Calculated properties

When boron-doped silicon grown at 750 °C with a dopant concentration of 10^20.3 cm⁻³ is calculated with VASP (PBEsol with hybrid band edges), the log10 of the holes per cm³ is 20.30, the log10 of the compensating charge per cm³ is 13.47, the log10 of the solubility per cm³ is 18.93 and the supersaturation is 0.582 eV.
When thallium-doped SnS with a dopant concentration of 10^20.4 cm⁻³, annealed at 275 °C after growth at 700 °C, an anion share of 1 and a hydrogen partial pressure of 10^−2.5 bar is calculated with VASP (PBEsol) (remark: hydrogen from H2 or its compound with the anion, whichever gives it the lower chemical potential), the log10 of the holes per cm³ is 20.44, the log10 of the compensating charge per cm³ is 15.84 and the supersaturation is -0.259 eV.
We ran our DFT code (r2SCAN) on silver-doped SnSe with a dopant concentration of 10^16 cm⁻³, grown at 320 °C and anion share 1 and found that its log10 of the holes per cm³ is 19.44, its log10 of the solubility per cm³ is 19.13 and its supersaturation is -0.379 eV.
We ran VASP (PBEsol) on beryllium-doped BP with a dopant concentration of 10^19 cm⁻³, grown at 1100 °C and anion share 0.5 and found that its log10 of the holes per cm³ is 18.87, its acceptor level is 0.0710 eV, its log10 of the solubility per cm³ is 19.55 and its supersaturation is -0.233 eV.
We ran our DFT code (r2SCAN) on gallium-doped germanium grown at 425 °C with a dopant concentration of 10^19.45 cm⁻³ and found that its log10 of the holes per cm³ is 19.45, its acceptor level is 0.00847 eV and its supersaturation is -0.531 eV.
When zinc-doped GaP with a dopant concentration of 10^17 cm⁻³, annealed at 475 °C after growth at 1000 °C, an anion share of 0.7 and a hydrogen partial pressure of 10^−1 bar is calculated with our DFT code (r2SCAN), the log10 of the holes per cm³ is 16.97, the log10 of the compensating charge per cm³ is 13.31 and the supersaturation is -1.41 eV.
We ran HSE (33% exact exchange) defect energies with mass action on CuI, doped with 10^15.5 cm⁻³ Li, grown at 210 °C with anion share 0.8 and 10^0 bar of hydrogen (remark: hydrogen from H2 or its compound with the anion, whichever gives it the lower chemical potential) and found that its log10 of the holes per cm³ is 20.08, its log10 of the solubility per cm³ is 20.28 and its supersaturation is -0.458 eV.
We ran VASP (PBEsol with hybrid band edges) on beryllium-doped GaAs with a dopant concentration of 10^20.65 cm⁻³, grown at 900 °C and anion share 0.4 and found that its log10 of the holes per cm³ is 20.15, its log10 of the compensating charge per cm³ is 20.04, its log10 of the solubility per cm³ is 20.05 and its supersaturation is 0.139 eV.